Simulation summary

According to HSE06, C on N's site next to Li on Al's site in wurtzite AlN (space group P63mc) (charge -2, spin 1/2, about C3v symmetry, nucleus: Li with 3 N at 1.99 to 2.00 Å and 1 C at 2.21 Å, part of the defect, 2.21 Å from the atom with the most spin) has a principal ⁷Li hyperfine value (smallest in size) of 9.65 MHz, a principal ⁷Li hyperfine value (middle in size) of 9.65 MHz and a principal ⁷Li hyperfine value (largest in size) of 22.5 MHz.
According to HSE06 on r²SCAN geometries, an O atom (bonded to 2 In and 1 Ga; 3.58 Å from the defect) at an O vacancy (charge +2; the missing O was bonded to 3 In; nearest metals In at 2.3 Å, In at 2.6 Å, Ga at 2.9 Å, In at 3.3 Å and Ga at 3.4 Å) in a-InGaO (In:Ga = 2:1) (remark: such values missed their lab check; a learned potential made the glass) has a quadrupole coupling C_Q of ¹⁷O of 5.37 MHz.
At the PBEsol level, the Si adatom on MoSi2(112) (C11b phase, Si-terminated) (outermost atoms shifted to the lowest-energy configuration found without enlarging the as-cut cell) (remark: the same calculation in r2SCAN missed its lab check on pure metals' adatoms; may depend on the cell's size; this form of the face wouldn't be stable in equilibrium) shows a migration barrier (across [11-1]) of 0.72 eV.
According to PBEsol, diffusion of the substitutional Mg–Al-vacancy pair along the Σ3 (111)[1-10] STGB of CsCl-type IrAl (remark: not checked against measurements) has a segregation energy from the same defect in bulk IrAl (negative if bound) of 1.55 eV.
According to TASK, F_i point defect near the interface of a-Al2O3 on a-InGaZnO4 (amorphous Al2O3 layer, 0.2 Å away from interface 1, bonded to 2 aluminum atom(s) when the charge is +1 and 3 when it is -1) (remark: one site in one model; one charge is only metastable; the glass itself may hold the carrier; includes a wider rearrangement of the stack; involves a charge at which the stack's own anions bond to each other; the defect moves or rebonds away from this site; the same calculation in HSE06 missed its lab check) has a transition level above valence band of amorphous InGaZnO4 (+1/0) of -0.20 eV and a transition level above valence band of amorphous InGaZnO4 (+1/-1) of -0.17 eV.
At the r²SCAN on HSE06 geometries level, Ga on Si's site next to S on O's site in α-quartz SiO2 (space group P3221) (charge +2, spin 1/2, about C1 symmetry, nucleus: S with 1 O at 1.58 Å and 1 Si at 2.35 Å, part of the defect and with the most spin) (remark: the isotropic part lacks core polarization) shows an isotropic ³³S hyperfine coupling a of 73.4 MHz and an axial ³³S hyperfine coupling b (A∥ = a + 2b) of 77.8 MHz.
According to a mean-field microkinetic model on RPBE//rev-vdW-DF2 (worse than guessing on published processes), thermal ALD of NiSi on Ni/Si-terminated NiSi(111) from Ni(dmap)2, then SiH4, then H2 (doses: 10 Pa for 2 s then 100 Pa for 10 s then 100 Pa for 10 s, with 5 s purges, dmap: 1-dimethylamino-2-propoxide) (remark: this model missed its lab check; the precursor already loosens a ligand as it lands; the model has no sink for the precursor's carbon, so any that stays limits growth; saturation is unsure, as dense layers rebuild the surface; self-limited growth, with solid SiO2 favoured) has a net Ni growth per cycle (300 °C) of 0.62 atoms/nm², a net Si growth per cycle (300 °C) of 0.43 atoms/nm², a net Ni growth per cycle (400 °C) of 3.5 atoms/nm² and a net Si growth per cycle (400 °C) of 2.7 atoms/nm².
According to HISS, an N vacancy near the interface of Al2SiO5 on GaN(0001) (0.8 Å into the GaN from interface 2, the N face, (000-1), of GaN against Al2SiO5, at a site bonded to 3 Ga + 1 Si) (remark: one site in one model; not converged with the cell's size; the same calculation in HSE06 missed its lab check) has an effective correlation energy U (charge -2) of 0.25 eV.
According to DD-PBE0 on HSE06 geometries, a Zn–Sn defect pair (Zn_Ga–Sn_Ga) in IGZO (space group P2/m, monoclinic) (Ga and Zn ordered in rows, charge +1, spin 1/2, about C1 symmetry, nucleus: Sn with 5 O at 1.97 to 2.06 Å, part of the defect, 4.03 Å from the atom with the most spin) has a net spin on the atom (in its Voronoi cell) of 0.000 electrons.
At the rev-vdW-DF2 level, the band of the rock of CH3 bonded to C (mixed with the rock of CH2 bonded to C and N; the lower in wavenumber of 2 such; one mode per cell) at the reacting site before the step N-Hf(NH2)(NEtMe)2* + NH3 → N-Hf(NH2)2(NEtMe)* + HNEtMe (earlier: Hf(NEtMe)4 binds at N-H and loses NEtMe as HNEtMe, then NH3 replaces the grafted group's NEtMe with NH2, releasing HNEtMe) on β-Si3N4(0001) with NH2 and NH coverages of 6.0 and 6.0 nm⁻² (cell area 1.5 nm²) (remark: such values missed their lab check in r2SCAN+rVV10) shows a harmonic wavenumber of 773 cm-1.
At the DD-RSH-CAM level, Er on Zn's site in Zn4SeS3 (space group P-43m) (an ordered alloy) (remark: the carriers may be the host's own; this method missed its lab check; 4f levels left out) shows a transition level above valence band (+1/-1) of 3.48 eV and a transition level below conduction band (+1/-1) of 0.23 eV.
At the harmonic transition-state theory on r²SCAN+rVV10//rev-vdW-DF2 level, the surface step Ir(CH2CHCH2)3* + O* → Ir(CH2CHCH2)2(CH2CCH2)* + OH* on an Ir(111) slab carrying 5.0 preadsorbed O atoms per nm² (surface cell area 1.61 nm²) (remark: the same calculation in rev-vdW-DF2 missed its lab check on clean surfaces' barriers; may be too fast, as any rise to the separated fragments isn't counted) shows a log10 of the forward rate constant in s⁻¹ (200 °C, per site at unit coverages) of 3.6, a log10 of the forward rate constant in s⁻¹ (300 °C, per site at unit coverages) of 5.3 and a log10 of the forward rate constant in s⁻¹ (400 °C, per site at unit coverages) of 6.4.
According to r2SCAN, O_i point defect near the interface of a-HfO2 on a-InGa3Zn2O8 (0.1 Å from interface 2 inside amorphous HfO2, coordinated by 1 Hf + 2 O in the +2 charge state and by 2 Hf + 1 In in the -2 state) (remark: one site in one model; shallow levels aren't counted) has a stable charge with the Fermi level at the VBM of amorphous InGa3Zn2O8 of 0.00 e and a stable charge with the Fermi level at the CBM of amorphous InGa3Zn2O8 of -2 e.
According to rev-vdW-DF2, CH2CHCH2/Si-covered δ-Ni2Si(100) (b < a < c, Ni-terminated, 13.4 Si/nm²) (surface cell area 1.05 nm²) (remark: this method missed its lab check on clean surfaces) has a formation energy (against CH4(g) and H2(g)) of 1.67 eV and a change in adsorption energy from the clean surface (positive if weaker) of -0.27 eV.
According to r2SCAN, an O atom (bonded to 3 Ga; 3.02 Å from the defect) at interstitial H (charge -1; as H on metal; nearest metals Ga at 1.5 Å, Ga at 2.5 Å, Ga at 2.8 Å, Ga at 2.9 Å and Ga at 2.9 Å) in amorphous Ga-Zn oxide (Ga:Zn = 5:1) (remark: such values missed their lab check; a learned potential made the glass; usually not the lowest form at this charge; includes a lasting rearrangement of the glass) has a quadrupole coupling C_Q of ¹⁷O of 5.68 MHz and a field-gradient asymmetry η of 0.19.
At the PBEsol on rescaled r²SCAN geometries level, a free-standing 0.47 nm diameter [0001] nanowire of TaSi2 (space group P6222) (8 atoms per repeat, as Ta3Si5) (remark: not checked against measurements) shows an excess energy over the bulk crystal (0 K, surplus atoms referred to Ta metal) of 1.895 eV/atom and an excess energy per nominal surface area (0 K, surplus atoms referred to Ta metal) of 2.50 J/m².
According to HSE06 ΔSCF on r²SCAN+rVV10 geometries, a surface F atom (bonded to Zr of the adsorbate; 0.1 Å above the adsorbate-free surface's top heavy atom) beside reacted ZrCl4 (split into Cl3FZr (with F from the slab, on F) and Cl (on Si)) on F-terminated Si(111) (one F per top-layer Si atom) (θ = 0.87 nm⁻²) (remark: its lab check passed, but had no case like this; an idealized termination; other products may be lower) has a core-level F 1s binding energy (from the vacuum level of the adsorbate-free surface, calibrated to one measured line) of 691.07 eV.
At the r2SCAN level, bismuth-doped P6₃mc GaN with 1.39% substitution on the nitrogen sublattice (6.1×10²⁰ dopant atoms/cm³) (periodically repeated neutral dopants, lattice constants fixed at the undoped r2SCAN values, no SOC) (remark: not checked against measurements) shows a calculated mean energy of the impurity band in the gap (above the valence band edge) of 0.93 eV, a calculated bottom of the impurity band in the gap (above the valence band edge) of 0.82 eV, a calculated top of the impurity band in the gap (above the valence band edge) of 1.04 eV, a filling of the impurity band in the gap of 100 %, a share on Bi of the impurity band in the gap of 33 % and a share on Bi's neighbors of the impurity band in the gap of 18 %.
At the LAK on r²SCAN geometries level, a Ga atom (bonded to 4 O; to 5 O without the defect; 2.32 Å from the defect) at an O vacancy (charge +2; the missing O was bonded to 1 In and 3 Ga; nearest metals In at 2.0 Å, Ga at 2.3 Å, Ga at 2.3 Å, Ga at 2.6 Å and Ga at 3.4 Å) in amorphous In-Ga-Zn oxide (In:Ga:Zn = 1:2:1) (remark: such values missed their lab check; a learned potential made the glass; includes a lasting rearrangement of the glass) shows a quadrupole coupling C_Q of ⁷¹Ga of -13.6 MHz.
According to HISS, a regular Si-Si bond with added H and F near the interface of SiO2 on Si(001) (model 3) (1.6 Å on the silicon side of interface no. 1) (remark: one site in one model; shallow levels aren't counted; its depth differs with its charge) has a stable charge across the gap of Si of 0.00 e.
At the ωB97M-V//ωB97X-D3(BJ) level, the gas-phase ion-pair formation e⁻ + Mg(EtCp)(OH) → Mg(OH)⁺ + EtCp⁻ + e⁻ (remark: not checked against measurements) shows a thermochemical threshold energy at 0 K of 9.15 eV.
At the ωB97M-V/SMD//B3LYP-D4 level, the aqueous cleavage of the Si-N bond of SiF3-N(SiH3)2 (a cluster model of silicon nitride) by F⁻ (4 further explicit waters, etchant at 1 mol/L, associative path) (remark: this method missed its lab check) shows a Gibbs energy of the reactant complex relative to the separated reactants (25 °C) of 30.5 kJ/mol, a Gibbs energy of the first intermediate relative to the separated reactants (adduct, 25 °C) of -33.9 kJ/mol, a Gibbs energy of the second transition state relative to the separated reactants (Si-O forms, 25 °C) of -12.7 kJ/mol, a Gibbs energy of the second intermediate relative to the separated reactants (adduct, 25 °C) of -25.8 kJ/mol, a Gibbs energy of the third transition state relative to the separated reactants (3 H transfers, 25 °C) of 20.9 kJ/mol and a Gibbs energy of the third intermediate relative to the separated reactants (adduct, 25 °C) of -39.5 kJ/mol.
At the one-shot HSE06 on r²SCAN+rVV10 orbitals and geometries level, an unsupported 6-cation-layer (001) slab cleaved from ferroelectric o-ZrO2 (Pca21) (polar axis [001], (1×2) surface cell of 53 Å² with 2 × (OH⁻ adsorbed on the P+ surface, H⁺ on the P− surface) and 2 Nd_Zr + 1 V_O, dopants at the slab center) (remark: not checked against measurements; sensitive to the arrangement of H; the k-mesh can miss a band edge; 4f levels left out) shows an ionisation energy (polarization's positive face) of 7.25 eV, an ionisation energy (polarization's negative face) of 7.78 eV, an electron affinity (polarization's positive face) of 2.10 eV, an electron affinity (polarization's negative face) of 2.62 eV and a calculated band gap (counting any surface states) of 5.15 eV.
According to LDA, 2D SiGeS2 (SnS prototype), top Si+S, bottom Ge+S (zero polar displacement, clamped to the polar-phase cell) (remark: not checked against measurements; the gap closes away from the polar form, so it's sensitive to the k-mesh) has an energy relative to the polar form of 507.06 meV per 4-atom cell.